First-principles data

## hexagonal Hf2TaInC2 (hafnium tantalum indium carbide) [#194]
r2SCAN results
density: 12.28 g/cm³
energy above competing phases: 3 meV/atom
cohesive energy: 7.21 eV/atom
states at Fermi level: 0.23 per eV per atom